Relaxed structures from a DFT study of the Pd adatom on Si-terminated MnP-type PdSi(001)

They can include metastable forms and reference structures, such as a clean host or a free molecule. Learned potentials proposed many of the starting structures, and made any amorphous part.

A slab (Pd73Si84), relaxed in r2SCAN with the first 72 atoms held:
157
Lattice="10.3501 -11.1664 0 10.3501 11.1664 0 0 0 24" pbc="T T F"
Si 7.763 -6.566 6.5
Si 11.213 -6.566 6.5
Si 4.313 -0.982 6.5
Si 7.763 -0.982 6.5
Si 11.213 -0.982 6.5
Si 14.663 -0.982 6.5
Si 18.113 -0.982 6.5
Si 4.313 4.601 6.5
Si 7.763 4.601 6.5
Si 11.213 4.601 6.5
Si 14.663 4.601 6.5
Si 11.213 10.184 6.5
Pd 9.488 -8.358 7.228
Pd 12.938 -8.358 7.228
Pd 2.587 -2.775 7.228
Pd 6.038 -2.775 7.228
Pd 9.488 -2.775 7.228
Pd 12.938 -2.775 7.228
Pd 16.388 -2.775 7.228
Pd 6.038 2.808 7.228
Pd 9.488 2.808 7.228
Pd 12.938 2.808 7.228
Pd 16.388 2.808 7.228
Pd 9.488 8.391 7.228
Pd 6.038 -5.567 7.951
Pd 9.488 -5.567 7.951
Pd 12.938 -5.567 7.951
Pd 2.587 0.016 7.951
Pd 6.038 0.016 7.951
Pd 9.488 0.016 7.951
Pd 12.938 0.017 7.951
Pd 16.388 0.017 7.951
Pd 19.838 0.017 7.951
Pd 6.038 5.6 7.951
Pd 9.488 5.6 7.951
Pd 12.938 5.6 7.951
Si 11.213 -9.357 8.679
Si 4.313 -3.774 8.679
Si 7.763 -3.774 8.679
Si 11.213 -3.774 8.679
Si 14.663 -3.774 8.679
Si 4.313 1.809 8.679
Si 7.763 1.809 8.679
Si 11.213 1.809 8.679
Si 14.663 1.809 8.679
Si 18.113 1.809 8.679
Si 7.763 7.393 8.679
Si 11.213 7.393 8.679
Si 9.488 -7.393 9.565
Si 12.938 -7.393 9.565
Si 2.587 -1.809 9.565
Si 6.038 -1.809 9.565
Si 9.488 -1.809 9.565
Si 12.938 -1.809 9.565
Si 16.388 -1.809 9.565
Si 6.038 3.774 9.565
Si 9.488 3.774 9.565
Si 12.938 3.774 9.565
Si 16.388 3.774 9.565
Si 9.488 9.357 9.565
Pd 7.763 -5.6 10.294
Pd 11.213 -5.6 10.294
Pd 14.663 -5.6 10.294
Pd 0.863 -0.016 10.294
Pd 4.313 -0.017 10.294
Pd 7.763 -0.016 10.294
Pd 11.213 -0.017 10.294
Pd 14.663 -0.017 10.294
Pd 18.113 -0.017 10.294
Pd 7.763 5.567 10.294
Pd 11.213 5.567 10.294
Pd 14.663 5.567 10.294
Pd 4.328 -2.809 10.92
Pd 11.178 -2.815 10.942
Pd 11.214 2.791 10.942
Pd 18.098 2.786 10.932
Pd 11.223 -8.391 11.028
Pd 7.804 -2.83 10.966
Pd 14.668 -2.812 10.985
Pd 4.333 2.774 11.005
Pd 7.706 2.758 11.004
Pd 14.664 2.77 10.975
Pd 11.186 8.341 10.962
Pd 7.768 8.367 10.95
Si 6.033 -4.63 11.721
Si 16.414 -4.575 11.747
Si 9.503 0.987 11.74
Si 9.483 -10.17 11.753
Si 9.516 -4.635 11.807
Si 2.586 0.902 11.786
Si 12.918 0.932 11.795
Si 6.043 0.961 11.814
Si 16.382 0.964 11.75
Si 9.483 6.502 11.809
Si 12.929 6.557 11.752
Si 12.938 -4.719 11.927
Si 14.653 4.555 12.623
Si 11.146 10.111 12.618
Si 7.706 -6.483 12.672
Si 7.874 -1.143 12.665
Si 14.657 -1.073 12.72
Si 11.149 -0.973 12.713
Si 18.159 -0.902 12.66
Si 7.757 4.484 12.715
Si 4.337 4.672 12.664
Si 11.246 4.663 12.724
Si 11.282 -6.702 12.793
Si 4.336 -0.981 12.751
Pd 6.007 -2.754 13.164
Pd 2.637 -2.698 13.151
Pd 12.782 -2.719 13.213
Pd 12.86 2.85 13.214
Pd 9.561 2.892 13.192
Pd 16.454 2.864 13.225
Pd 9.416 8.415 13.235
Pd 9.252 -8.315 13.257
Pd 9.595 -2.789 13.346
Pd 16.509 -2.641 13.251
Pd 2.773 2.654 13.394
Pd 5.891 2.774 13.455
Pd 9.346 0.108 14.005
Pd 6.179 5.697 14.047
Pd 5.899 -5.492 14.112
Pd 6.297 -0.074 14.133
Pd 12.957 -0.044 14.15
Pd 16.413 0.131 14.142
Pd 19.944 0.059 14.088
Pd 13.133 5.653 14.086
Pd 9.466 -5.571 14.157
Pd 2.332 -0.083 14.195
Pd 9.479 5.529 14.221
Pd 13.81 -4.981 14.514
Si 14.599 1.739 14.592
Si 11.183 -9.283 14.713
Si 7.811 7.326 14.838
Si 4.278 1.056 14.93
Si 7.765 1.869 14.906
Si 7.581 -3.885 14.95
Si 4.198 -3.617 14.98
Si 11.613 -4.205 15.133
Pd 11.808 -6.797 15.165
Si 17.79 2.056 15.233
Si 4.002 3.984 15.155
Si 15.495 -3.512 15.422
Si 11.813 1.893 15.363
Si 10.486 7.475 15.375
Si 6.022 -2.142 15.549
Si 12.531 8.807 15.473
Si 13.296 -2.458 15.565
Si 9.71 3.186 15.557
Si 13.444 3.653 15.629
Si 15.972 3.712 15.577
Si 9.512 -7.8 15.655
Si 16.979 -1.725 15.666
Si 9.037 9.328 15.665
Si 9.632 -3.187 15.766
Si 5.638 2.575 16.09

A slab (Pd73Si84), relaxed in r2SCAN with the first 72 atoms held:
157
Lattice="10.3501 -11.1664 0 10.3501 11.1664 0 0 0 24" pbc="T T F"
Si 7.763 -6.566 6.5
Si 11.213 -6.566 6.5
Si 4.313 -0.982 6.5
Si 7.763 -0.982 6.5
Si 11.213 -0.982 6.5
Si 14.663 -0.982 6.5
Si 18.113 -0.982 6.5
Si 4.313 4.601 6.5
Si 7.763 4.601 6.5
Si 11.213 4.601 6.5
Si 14.663 4.601 6.5
Si 11.213 10.184 6.5
Pd 9.488 -8.358 7.228
Pd 12.938 -8.358 7.228
Pd 2.587 -2.775 7.228
Pd 6.038 -2.775 7.228
Pd 9.488 -2.775 7.228
Pd 12.938 -2.775 7.228
Pd 16.388 -2.775 7.228
Pd 6.038 2.808 7.228
Pd 9.488 2.808 7.228
Pd 12.938 2.808 7.228
Pd 16.388 2.808 7.228
Pd 9.488 8.391 7.228
Pd 6.038 -5.567 7.951
Pd 9.488 -5.567 7.951
Pd 12.938 -5.567 7.951
Pd 2.587 0.016 7.951
Pd 6.038 0.016 7.951
Pd 9.488 0.016 7.951
Pd 12.938 0.017 7.951
Pd 16.388 0.017 7.951
Pd 19.838 0.017 7.951
Pd 6.038 5.6 7.951
Pd 9.488 5.6 7.951
Pd 12.938 5.6 7.951
Si 11.213 -9.357 8.679
Si 4.313 -3.774 8.679
Si 7.763 -3.774 8.679
Si 11.213 -3.774 8.679
Si 14.663 -3.774 8.679
Si 4.313 1.809 8.679
Si 7.763 1.809 8.679
Si 11.213 1.809 8.679
Si 14.663 1.809 8.679
Si 18.113 1.809 8.679
Si 7.763 7.393 8.679
Si 11.213 7.393 8.679
Si 9.488 -7.393 9.565
Si 12.938 -7.393 9.565
Si 2.587 -1.809 9.565
Si 6.038 -1.809 9.565
Si 9.488 -1.809 9.565
Si 12.938 -1.809 9.565
Si 16.388 -1.809 9.565
Si 6.038 3.774 9.565
Si 9.488 3.774 9.565
Si 12.938 3.774 9.565
Si 16.388 3.774 9.565
Si 9.488 9.357 9.565
Pd 7.763 -5.6 10.294
Pd 11.213 -5.6 10.294
Pd 14.663 -5.6 10.294
Pd 0.863 -0.016 10.294
Pd 4.313 -0.017 10.294
Pd 7.763 -0.016 10.294
Pd 11.213 -0.017 10.294
Pd 14.663 -0.017 10.294
Pd 18.113 -0.017 10.294
Pd 7.763 5.567 10.294
Pd 11.213 5.567 10.294
Pd 14.663 5.567 10.294
Pd 4.356 -2.813 10.942
Pd 11.23 -2.811 10.914
Pd 11.222 2.763 10.922
Pd 18.112 2.768 10.942
Pd 11.204 -8.39 10.986
Pd 7.745 -2.808 11.007
Pd 14.694 -2.787 11.037
Pd 18.056 -2.822 11.01
Pd 4.304 2.763 10.99
Pd 7.734 2.787 11.003
Pd 14.711 2.772 10.991
Pd 11.211 8.329 10.987
Si 9.491 -10.219 11.73
Si 12.914 -4.603 11.728
Si 6.039 1.024 11.74
Si 6.01 -4.579 11.768
Si 9.51 -4.635 11.755
Si 16.379 -4.619 11.824
Si 2.562 0.895 11.778
Si 9.458 0.943 11.76
Si 12.947 0.99 11.751
Si 16.404 0.962 11.807
Si 9.468 6.522 11.774
Si 12.965 6.494 11.754
Si 7.782 -6.556 12.579
Si 14.514 -6.607 12.608
Si 11.164 -0.895 12.624
Si 11.282 4.577 12.588
Si 11.121 -6.569 12.732
Si 14.62 -0.958 12.737
Si 18.104 -0.983 12.722
Si 4.349 -0.925 12.692
Si 14.745 4.537 12.726
Si 11.202 9.881 12.796
Si 7.757 -1.292 12.887
Si 7.724 4.567 12.851
Pd 9.408 -8.362 13.228
Pd 2.798 -2.799 13.192
Pd 9.735 -2.773 13.221
Pd 12.816 -2.678 13.206
Pd 9.603 2.843 13.167
Pd 12.923 2.878 13.201
Pd 2.542 2.715 13.301
Pd 16.593 2.828 13.322
Pd 5.976 2.849 13.377
Pd 9.339 8.296 13.364
Pd 5.813 -2.797 13.454
Pd 16.482 -2.767 13.459
Pd 19.943 0.03 13.998
Pd 6.163 0.117 13.967
Pd 6.175 -5.521 14.056
Pd 9.235 -5.48 14.12
Pd 12.891 -5.41 14.12
Pd 9.38 -0.022 14.124
Pd 12.756 0.109 14.099
Pd 12.914 5.561 14.1
Pd 2.465 -0.071 14.175
Pd 16.326 0.131 14.21
Pd 9.698 5.513 14.183
Pd 5.698 5.583 14.15
Si 7.766 -3.566 14.659
Si 7.856 1.891 14.7
Si 7.828 6.887 14.699
Si 11.274 7.446 14.697
Si 11.191 -9.507 14.841
Si 14.466 -3.74 14.801
Si 4.246 1.545 14.82
Si 18.256 1.577 14.865
Si 4.189 -3.722 15.103
Si 11.396 -3.55 15.143
Si 11.42 2.013 15.063
Pd 11.077 -7.239 15.306
Si 15.332 2.038 15.363
Si 13.441 -7.282 15.572
Si 2.428 -2.103 15.609
Si 9.376 -2.116 15.605
Si 13.1 -1.812 15.597
Si 9.488 3.409 15.566
Si 13.364 3.362 15.559
Si 8.663 -7.449 15.688
Si 15.521 -1.617 15.676
Si 5.353 3.352 15.918
Si 16.627 3.916 15.856
Si 16.469 -3.77 16.141
Si 14.7 5.393 16.171

A slab (Pd73Si84), relaxed in r2SCAN with the first 72 atoms held:
157
Lattice="10.3501 -11.1664 0 10.3501 11.1664 0 0 0 24" pbc="T T F"
Si 7.763 -6.566 6.5
Si 11.213 -6.566 6.5
Si 4.313 -0.982 6.5
Si 7.763 -0.982 6.5
Si 11.213 -0.982 6.5
Si 14.663 -0.982 6.5
Si 18.113 -0.982 6.5
Si 4.313 4.601 6.5
Si 7.763 4.601 6.5
Si 11.213 4.601 6.5
Si 14.663 4.601 6.5
Si 11.213 10.184 6.5
Pd 9.488 -8.358 7.228
Pd 12.938 -8.358 7.228
Pd 2.587 -2.775 7.228
Pd 6.038 -2.775 7.228
Pd 9.488 -2.775 7.228
Pd 12.938 -2.775 7.228
Pd 16.388 -2.775 7.228
Pd 6.038 2.808 7.228
Pd 9.488 2.808 7.228
Pd 12.938 2.808 7.228
Pd 16.388 2.808 7.228
Pd 9.488 8.391 7.228
Pd 6.038 -5.567 7.951
Pd 9.488 -5.567 7.951
Pd 12.938 -5.567 7.951
Pd 2.587 0.016 7.951
Pd 6.038 0.016 7.951
Pd 9.488 0.016 7.951
Pd 12.938 0.017 7.951
Pd 16.388 0.017 7.951
Pd 19.838 0.017 7.951
Pd 6.038 5.6 7.951
Pd 9.488 5.6 7.951
Pd 12.938 5.6 7.951
Si 11.213 -9.357 8.679
Si 4.313 -3.774 8.679
Si 7.763 -3.774 8.679
Si 11.213 -3.774 8.679
Si 14.663 -3.774 8.679
Si 4.313 1.809 8.679
Si 7.763 1.809 8.679
Si 11.213 1.809 8.679
Si 14.663 1.809 8.679
Si 18.113 1.809 8.679
Si 7.763 7.393 8.679
Si 11.213 7.393 8.679
Si 9.488 -7.393 9.565
Si 12.938 -7.393 9.565
Si 2.587 -1.809 9.565
Si 6.038 -1.809 9.565
Si 9.488 -1.809 9.565
Si 12.938 -1.809 9.565
Si 16.388 -1.809 9.565
Si 6.038 3.774 9.565
Si 9.488 3.774 9.565
Si 12.938 3.774 9.565
Si 16.388 3.774 9.565
Si 9.488 9.357 9.565
Pd 7.763 -5.6 10.294
Pd 11.213 -5.6 10.294
Pd 14.663 -5.6 10.294
Pd 0.863 -0.016 10.294
Pd 4.313 -0.017 10.294
Pd 7.763 -0.016 10.294
Pd 11.213 -0.017 10.294
Pd 14.663 -0.017 10.294
Pd 18.113 -0.017 10.294
Pd 7.763 5.567 10.294
Pd 11.213 5.567 10.294
Pd 14.663 5.567 10.294
Pd 7.781 -8.396 10.93
Pd 11.232 -8.399 10.929
Pd 14.672 -2.786 10.923
Pd 11.21 2.758 10.94
Pd 14.671 2.764 10.947
Pd 4.339 -2.803 11.02
Pd 7.768 -2.801 10.992
Pd 11.192 -2.804 11.004
Pd 4.292 2.749 10.961
Pd 7.755 2.791 10.965
Pd 7.766 8.36 11.039
Pd 11.193 8.356 10.985
Si 9.473 -10.222 11.75
Si 12.946 -4.606 11.724
Si 6.049 0.966 11.744
Si 16.413 0.989 11.735
Si 6.047 -4.643 11.802
Si 9.478 -4.621 11.8
Si 16.389 -4.586 11.765
Si 2.569 0.925 11.774
Si 12.929 0.916 11.772
Si 9.481 0.954 11.775
Si 9.482 6.514 11.845
Si 12.941 6.535 11.77
Si 11.31 -6.566 12.614
Si 14.564 -6.612 12.592
Si 14.696 4.526 12.647
Si 7.859 -6.592 12.686
Si 4.311 -1.058 12.743
Si 11.232 -1.08 12.729
Si 7.806 -0.941 12.704
Si 14.696 -0.875 12.729
Si 11.213 4.531 12.655
Si 7.72 4.611 12.748
Si 11.146 10.206 12.681
Si 18.046 -1.155 12.818
Pd 9.563 -8.293 13.145
Pd 12.879 -8.346 13.24
Pd 13.084 -2.723 13.189
Pd 12.925 2.815 13.178
Pd 5.998 2.859 13.222
Pd 9.469 2.864 13.197
Pd 16.461 2.915 13.178
Pd 16.176 -2.748 13.29
Pd 12.86 8.365 13.282
Pd 6.198 -2.839 13.374
Pd 9.387 -2.813 13.391
Pd 9.625 8.37 13.379
Pd 16.466 0.234 14.023
Pd 13.008 -5.481 14.137
Pd 9.635 0.015 14.08
Pd 19.662 0.052 14.108
Pd 6.064 0.175 14.14
Pd 12.985 5.475 14.149
Pd 5.857 5.565 14.057
Pd 6.071 -5.66 14.198
Pd 9.709 -5.619 14.16
Pd 12.852 0.041 14.193
Pd 2.494 0.079 14.153
Pd 9.538 5.488 14.21
Si 4.356 -4.029 14.748
Si 11.278 -3.713 14.742
Si 4.237 1.749 14.68
Si 11.126 1.865 14.929
Si 11.328 7.11 14.948
Si 7.865 -4.16 14.994
Si 14.647 1.814 14.99
Si 18.397 1.928 14.988
Si 14.545 -3.709 15.091
Pd 4.31 -1.77 15.263
Si 7.167 2.031 15.324
Si 16.905 -3.675 15.362
Si 11.929 -9.148 15.479
Si 9.929 -7.785 15.471
Si 12.904 3.357 15.549
Si 12.818 -2.045 15.584
Si 6.648 -1.607 15.629
Si 9.232 3.224 15.576
Si 16.498 3.226 15.565
Si 5.543 3.701 15.637
Si 13.481 -7.376 15.666
Si 1.961 -2.003 15.719
Si 8.883 7.401 15.674
Si 9.938 9.495 15.68
Si 8.881 -2.203 15.889

A slab (Pd73Si84), relaxed in r2SCAN with the first 72 atoms held:
157
Lattice="10.3501 -11.1664 0 10.3501 11.1664 0 0 0 24" pbc="T T F"
Si 7.763 -6.566 6.5
Si 11.213 -6.566 6.5
Si 4.313 -0.982 6.5
Si 7.763 -0.982 6.5
Si 11.213 -0.982 6.5
Si 14.663 -0.982 6.5
Si 18.113 -0.982 6.5
Si 4.313 4.601 6.5
Si 7.763 4.601 6.5
Si 11.213 4.601 6.5
Si 14.663 4.601 6.5
Si 11.213 10.184 6.5
Pd 9.488 -8.358 7.228
Pd 12.938 -8.358 7.228
Pd 2.587 -2.775 7.228
Pd 6.038 -2.775 7.228
Pd 9.488 -2.775 7.228
Pd 12.938 -2.775 7.228
Pd 16.388 -2.775 7.228
Pd 6.038 2.808 7.228
Pd 9.488 2.808 7.228
Pd 12.938 2.808 7.228
Pd 16.388 2.808 7.228
Pd 9.488 8.391 7.228
Pd 6.038 -5.567 7.951
Pd 9.488 -5.567 7.951
Pd 12.938 -5.567 7.951
Pd 2.587 0.016 7.951
Pd 6.038 0.016 7.951
Pd 9.488 0.016 7.951
Pd 12.938 0.017 7.951
Pd 16.388 0.017 7.951
Pd 19.838 0.017 7.951
Pd 6.038 5.6 7.951
Pd 9.488 5.6 7.951
Pd 12.938 5.6 7.951
Si 11.213 -9.357 8.679
Si 4.313 -3.774 8.679
Si 7.763 -3.774 8.679
Si 11.213 -3.774 8.679
Si 14.663 -3.774 8.679
Si 4.313 1.809 8.679
Si 7.763 1.809 8.679
Si 11.213 1.809 8.679
Si 14.663 1.809 8.679
Si 18.113 1.809 8.679
Si 7.763 7.393 8.679
Si 11.213 7.393 8.679
Si 9.488 -7.393 9.565
Si 12.938 -7.393 9.565
Si 2.587 -1.809 9.565
Si 6.038 -1.809 9.565
Si 9.488 -1.809 9.565
Si 12.938 -1.809 9.565
Si 16.388 -1.809 9.565
Si 6.038 3.774 9.565
Si 9.488 3.774 9.565
Si 12.938 3.774 9.565
Si 16.388 3.774 9.565
Si 9.488 9.357 9.565
Pd 7.763 -5.6 10.294
Pd 11.213 -5.6 10.294
Pd 14.663 -5.6 10.294
Pd 0.863 -0.016 10.294
Pd 4.313 -0.017 10.294
Pd 7.763 -0.016 10.294
Pd 11.213 -0.017 10.294
Pd 14.663 -0.017 10.294
Pd 18.113 -0.017 10.294
Pd 7.763 5.567 10.294
Pd 11.213 5.567 10.294
Pd 14.663 5.567 10.294
Pd 7.778 2.751 10.925
Pd 11.217 2.781 10.95
Pd 14.661 2.759 10.929
Pd 7.787 -8.379 10.951
Pd 11.193 -8.418 10.956
Pd 4.34 -2.778 11.023
Pd 7.772 -2.819 10.977
Pd 11.22 -2.801 11.034
Pd 14.638 -2.818 10.953
Pd 4.304 2.768 10.964
Pd 7.742 8.349 10.997
Pd 11.179 8.368 10.979
Si 12.961 -4.567 11.745
Si 9.518 0.959 11.737
Si 12.926 0.968 11.732
Si 6.041 -4.616 11.807
Si 9.483 -4.628 11.79
Si 2.613 0.919 11.822
Si 6.025 0.909 11.8
Si 16.39 0.95 11.764
Si 19.81 0.955 11.791
Si 6.026 6.474 11.767
Si 9.501 6.581 11.82
Si 12.916 6.568 11.792
Si 11.19 -6.623 12.557
Si 7.919 -0.96 12.622
Si 7.739 4.539 12.601
Si 14.672 4.551 12.598
Si 7.801 -6.524 12.739
Si 18.009 -1.058 12.704
Si 14.588 -0.997 12.683
Si 4.273 4.52 12.709
Si 11.227 4.582 12.717
Si 11.388 -1.154 12.812
Si 4.442 -0.989 12.817
Si 11.164 10.255 12.752
Pd 16.414 2.883 13.145
Pd 16.239 -2.825 13.233
Pd 2.475 -2.664 13.198
Pd 6.083 2.834 13.177
Pd 9.464 2.845 13.183
Pd 12.963 2.887 13.181
Pd 12.868 -8.373 13.264
Pd 9.475 -8.302 13.258
Pd 9.371 -2.763 13.337
Pd 9.512 8.468 13.336
Pd 6.15 -2.792 13.369
Pd 13.158 -2.844 13.473
Pd 12.797 -5.607 13.943
Pd 12.967 0.196 14.033
Pd 16.226 -0.016 14.101
Pd 9.813 0.116 14.1
Pd 9.361 5.457 14.088
Pd 5.919 -5.603 14.171
Pd 9.751 -5.48 14.15
Pd 6.415 0.015 14.167
Pd 19.594 0.09 14.203
Pd 6.039 5.51 14.152
Pd 13.061 5.508 14.175
Pd 2.72 0.151 14.269
Si 7.696 7.249 14.687
Si 11.11 -9.584 14.76
Si 4.254 -3.779 14.751
Si 7.797 -4.264 14.925
Si 11.2 1.967 14.925
Si 11.339 -3.671 14.995
Si 14.955 1.892 14.989
Si 7.511 2.019 15.089
Si 14.939 -3.923 15.186
Si 11.866 7.383 15.217
Si 7.69 -1.881 15.278
Si 3.601 2.285 15.401
Si 8.486 -9.023 15.5
Si 16.762 3.412 15.476
Si 5.661 3.456 15.502
Si 10.261 -7.487 15.625
Si 2.99 -1.951 15.606
Si 16.484 -2.006 15.6
Si 18.914 -1.765 15.636
Si 10.045 -1.725 15.63
Si 13.102 3.274 15.569
Si 9.393 3.369 15.574
Si 12.569 -7.062 15.998
Pd 9.707 7.384 16.049
Si 13.002 -4.707 16.362

A slab (Pd73Si84), relaxed in r2SCAN with the first 72 atoms held:
157
Lattice="10.3501 -11.1664 0 10.3501 11.1664 0 0 0 24" pbc="T T F"
Si 7.763 -6.566 6.5
Si 11.213 -6.566 6.5
Si 4.313 -0.982 6.5
Si 7.763 -0.982 6.5
Si 11.213 -0.982 6.5
Si 14.663 -0.982 6.5
Si 18.113 -0.982 6.5
Si 4.313 4.601 6.5
Si 7.763 4.601 6.5
Si 11.213 4.601 6.5
Si 14.663 4.601 6.5
Si 11.213 10.184 6.5
Pd 9.488 -8.358 7.228
Pd 12.938 -8.358 7.228
Pd 2.587 -2.775 7.228
Pd 6.038 -2.775 7.228
Pd 9.488 -2.775 7.228
Pd 12.938 -2.775 7.228
Pd 16.388 -2.775 7.228
Pd 6.038 2.808 7.228
Pd 9.488 2.808 7.228
Pd 12.938 2.808 7.228
Pd 16.388 2.808 7.228
Pd 9.488 8.391 7.228
Pd 6.038 -5.567 7.951
Pd 9.488 -5.567 7.951
Pd 12.938 -5.567 7.951
Pd 2.587 0.016 7.951
Pd 6.038 0.016 7.951
Pd 9.488 0.016 7.951
Pd 12.938 0.017 7.951
Pd 16.388 0.017 7.951
Pd 19.838 0.017 7.951
Pd 6.038 5.6 7.951
Pd 9.488 5.6 7.951
Pd 12.938 5.6 7.951
Si 11.213 -9.357 8.679
Si 4.313 -3.774 8.679
Si 7.763 -3.774 8.679
Si 11.213 -3.774 8.679
Si 14.663 -3.774 8.679
Si 4.313 1.809 8.679
Si 7.763 1.809 8.679
Si 11.213 1.809 8.679
Si 14.663 1.809 8.679
Si 18.113 1.809 8.679
Si 7.763 7.393 8.679
Si 11.213 7.393 8.679
Si 9.488 -7.393 9.565
Si 12.938 -7.393 9.565
Si 2.587 -1.809 9.565
Si 6.038 -1.809 9.565
Si 9.488 -1.809 9.565
Si 12.938 -1.809 9.565
Si 16.388 -1.809 9.565
Si 6.038 3.774 9.565
Si 9.488 3.774 9.565
Si 12.938 3.774 9.565
Si 16.388 3.774 9.565
Si 9.488 9.357 9.565
Pd 7.763 -5.6 10.294
Pd 11.213 -5.6 10.294
Pd 14.663 -5.6 10.294
Pd 0.863 -0.016 10.294
Pd 4.313 -0.017 10.294
Pd 7.763 -0.016 10.294
Pd 11.213 -0.017 10.294
Pd 14.663 -0.017 10.294
Pd 18.113 -0.017 10.294
Pd 7.763 5.567 10.294
Pd 11.213 5.567 10.294
Pd 14.663 5.567 10.294
Pd 4.332 -2.816 10.928
Pd 7.776 -2.8 10.942
Pd 11.23 2.791 10.913
Pd 7.764 8.338 10.934
Pd 11.217 8.344 10.948
Pd 11.222 -8.386 10.999
Pd 11.192 -2.835 10.973
Pd 14.649 -2.793 10.96
Pd 4.308 2.785 10.98
Pd 7.757 2.774 10.999
Pd 14.668 2.778 11.033
Pd 18.093 2.778 10.994
Si 9.488 0.988 11.746
Si 12.959 6.569 11.737
Si 9.489 -10.226 11.768
Si 9.464 -4.655 11.779
Si 6.028 -4.633 11.758
Si 12.949 -4.632 11.773
Si 16.385 -4.621 11.752
Si 2.592 0.938 11.778
Si 16.379 0.935 11.835
Si 6.045 0.95 11.811
Si 12.937 0.996 11.76
Si 9.484 6.494 11.78
Si 18.106 -1.06 12.637
Si 11.136 -1.045 12.598
Si 7.71 -6.554 12.7
Si 11.216 -6.619 12.723
Si 4.399 -1.011 12.665
Si 7.826 -0.952 12.679
Si 14.63 -0.966 12.745
Si 7.785 4.512 12.718
Si 4.33 4.644 12.677
Si 11.252 4.69 12.725
Si 11.227 10.1 12.662
Si 14.588 4.461 12.791
Pd 2.657 -2.672 13.171
Pd 6.092 -2.698 13.159
Pd 12.927 -2.741 13.235
Pd 16.37 -2.721 13.177
Pd 9.648 2.894 13.186
Pd 9.466 8.391 13.187
Pd 9.464 -8.399 13.281
Pd 9.414 -2.774 13.256
Pd 2.634 2.77 13.297
Pd 5.946 2.83 13.296
Pd 12.745 2.838 13.281
Pd 16.483 2.787 13.37
Pd 13.007 5.811 14.031
Pd 5.865 -5.545 14.11
Pd 12.77 -0.012 14.051
Pd 9.634 0.051 14.096
Pd 6.171 5.624 14.103
Pd 9.437 -5.53 14.168
Pd 12.981 -5.494 14.176
Pd 2.631 -0.07 14.157
Pd 16.451 -0.097 14.21
Pd 19.83 -0.123 14.159
Pd 6.176 0.001 14.229
Pd 9.411 5.591 14.185
Si 11.179 -3.839 14.663
Si 11.21 -9.656 14.776
Si 4.343 1.594 14.852
Si 18.203 1.577 14.88
Si 7.632 7.448 14.946
Si 4.591 -3.674 15.003
Si 11.058 1.832 15.05
Si 11.176 7.359 15.021
Pd 11.232 -7.402 15.344
Si 7.211 1.991 15.316
Si 14.021 -3.597 15.409
Si 13.396 1.941 15.383
Si 8.507 -3.583 15.509
Si 16.073 -2.369 15.535
Si 6.492 -2.246 15.478
Si 9.244 3.393 15.514
Si 2.676 -2.394 15.556
Si 12.47 -1.863 15.643
Si 9.438 8.905 15.562
Si 8.872 -7.548 15.703
Si 13.609 -7.477 15.652
Si 10.064 -1.828 15.68
Si 15.734 1.788 15.659
Si 5.644 3.749 15.685
Si 16.832 3.867 15.684
